Computed values

W3Mo2C5 in P-6m2 / DFT (PBEsol) / density of states within about 0.2 eV of the Fermi level 0.178 states/eV per atom / shear modulus (Hill average) 286.8 GPa / Young's modulus (Hill average) 692.3 GPa / elastic constant C11 715.1 GPa / elastic constant C12 225.7 GPa / elastic constant C13 182.0 GPa
Al5Sb3Se3 in Pmm2 / r2SCAN-L / volume 28.2 Å³/atom
IrPS in P213, #198, +3.6% uniaxial strain along [001] / hybrid DFT (HSE06) (remark: without LO-TO splitting) / top optical phonon 482 cm-1
Zr6InGa2N3 in C2/m / hybrid DFT (HSE06) / volume 16.4 Å³/atom
RbNaZnSe2 in I-4m2 / DFT (PBEsol) / elastic Debye temperature 190.8 K
Li3Sc3Ag3Al2Ga in Imm2 / DFT (PBEsol) (remark: without LO-TO splitting) / top optical phonon 400 cm-1
GaAl2P3 in C222, #21 / PET-OMAD-S (machine-learned potential) / mean lattice thermal conductivity at 300 K 30.82 W/(m K) / mean lattice thermal conductivity at 300 K with a single isotope of each element 31.34 W/(m K)
Sc2PtPd in Fm-3m, #225 / hybrid DFT (HSE06) (remark: without LO-TO splitting) / top optical phonon 256 cm-1